DFT results

ScRh4Ga3 (space group R-3m)
functional: PET-OMat-S (machine-learned potential)
remark: without LO-TO splitting
ω$_{max}$(Γ): 258 cm^-1

ordered In$_{0.8}$Ga$_{0.2}$N (space group No. 44)
functional: PET-OMAD-S+D3(BJ) (machine-learned potential)
remark: without LO-TO splitting
ω$_{max}$(Γ): 627 cm^-1

Ni$_2$Hf$_3$Si$_4$ (space group No. 12)
functional: PBEsol
remark: without LO-TO splitting
ω$_{max}$(Γ): 469 cm^-1

GaZnTiHf (space group No. 119)
functional: PET-OMAD-S (machine-learned potential)
remark: without LO-TO splitting
ω$_{max}$(Γ): 239 cm^-1

SrCuMnSe3 (space group Cmcm)
functional: PBEsol
remark: without LO-TO splitting
ω$_{max}$(Γ): 212 cm^-1

Ti$_2$ZrTe$_4$ (space group No. 12)
functional: PET-MAD-S 1.6 (machine-learned potential)
remark: without LO-TO splitting
ω$_{max}$(Γ): 260 cm^-1

Ni$_2$Ti$_4$P$_3$ (space group No. 38)
functional: MACE-MPA-0 (machine-learned potential)
remark: without LO-TO splitting
ω$_{max}$(Γ): 357 cm^-1

FeSc$_5$ (space group No. 12)
functional: PBEsol
remark: without LO-TO splitting
ω$_{max}$(Γ): 259 cm^-1